PBEsol run on monoclinic Ag2Ba3Sn2(001) surface (C2/m, no. 12), 7.8 Å thick film finished: surface energy = 0.64 J/m²
r²SCAN run on Sr2AlBiO6 (I4/m), (100) surface, 8.3 Å film finished: calculated smallest direct gap = 0.509 eV
r²SCAN run on Hf2Te3 (P21/m) finished: volume = 28.5 Å³ per atom
TASK run on triclinic Ag2HPS4 (P1, no. 1) finished: calculated widest gap near the Fermi level = 2.760 eV, calculated gap between filled and empty levels = 2.760 eV
r²SCAN run on trigonal Al3MnSc3Si2 (P31m, no. 157) (remark: not the ground state) finished: density of states within about 0.4 eV of the Fermi level = 0.475 states/eV per atom, spin polarisation near the Fermi level = -34.58 %, largest spin moment on one atom = 2.665 μB
optB88-vdW run on rhombohedral Al4C6Hf2Zr (R3m, no. 160) finished: density of states within about 0.4 eV of the Fermi level = 0.134 states/eV per atom
PET-OMat-S (machine-learned potential) run on tetragonal Si2WZr2 (P4/mbm, no. 127) finished: lowest optical phonon at the zone centre (negative if imaginary) = 104.4 cm⁻¹
PBEsol+DMFT run on NaBiHf2O6 (C2/m), Nb substituting for Hf, 1 in 6 finished: largest lasting moment of a d shell in the paramagnet = 0.922 μB, largest instantaneous moment of a d shell = 1.531 μB
HSE06 run on triclinic Co6TaW3 (P1, no. 1) finished: calculated band gap = 0.00 eV
PBEsol+DMFT run on cubic Rh3Sb (Pm-3m, no. 221) finished: largest lasting moment of a d shell in the paramagnet = 0.033 μB, largest instantaneous moment of a d shell = 1.226 μB, mass enhancement of the quasiparticles = 1.167
HSE06 run on monoclinic GeMg2O8Sn2(100) surface (C2/m, no. 12), 10.0 Å thick film finished: mean distance to the nearest neighbour = 1.910 Å, distance between the film's outermost nuclei = 8.492 Å, shortest distance between two atoms = 1.821 Å
PBEsol run on BeTl2GeTe4 (I-42m), (001) surface, 13.1 Å film finished: ionization potential = 4.70 eV
r²SCAN run on tetragonal Au4Ga3Y2Zn (P-4m2, no. 115) finished: lattice constant a = 4.291 Å, lattice constant c = 10.59 Å
PBEsol run on hexagonal In3Zn2 (P63/mmc, no. 194), Al_In defect (10-fold site), 1 in every 18 substituted finished: density of states within about 0.4 eV of the Fermi level = 0.365 states/eV per atom
HSE06 run on trigonal BeMgTe3Zn(11-20) surface (P3m1, no. 156), 8.5 Å thick film finished: surface energy = 0.25 J/m²
PBEsol+DMFT run on Ba3Rh2O7 (I4/mmm) finished: largest lasting moment of a d shell in the paramagnet = 0.417 μB, largest instantaneous moment of a d shell = 1.368 μB
PBEsol run on cubic IrNb6Ni (Pm-3, no. 200), Au_Ir defect, 1 in every 4 substituted finished: density of states within about 0.4 eV of the Fermi level = 0.973 states/eV per atom
BLYP run on Cu5NiPt4, (100)-oriented film, roughly 13 angstroms thick, using the ordered phase's crystallographic axes finished: net moment = 0.10 μB per atom
LDA run on AuGaSe2 (Pna21), (010) surface, 8.5 Å film finished: calculated band gap = 1.89 eV
r2SCAN+D3(BJ) run on Bi2Te3 (R3m), sheet, 2 layers finished: ionization potential = 5.29 eV [expt.: Bi2Te3 (R-3m): ionisation energy 5.3 eV (photoemission threshold)]
PET-OMat-S (machine-learned potential) run on monoclinic Mo6Nb2Ta (C2/m, no. 12) finished: volume = 16.5 Å³ per atom
HSE06 run on trigonal Au3InNi3Sn5 (P3m1, no. 156), V_Ni^0 defect (site 2 of 3), 36-site supercell, all Δμ = 0 relative to the elemental phases (remark: doubtful: it includes the strain energy of another functional's geometry) finished: defect formation energy = 0.87 eV
HSE06 run on CaIrO3-type MgO3Si finished: lattice constant a = 2.679 Å, lattice constant b = 9.085 Å, lattice constant c = 6.646 Å
vdW-DF3-opt1 run on W7Co6 (R-3m), (10-11) surface, 12.2 Å film (remark: doubtful: it includes the strain energy of another functional's geometry) finished: surface energy = 3.67 J/m²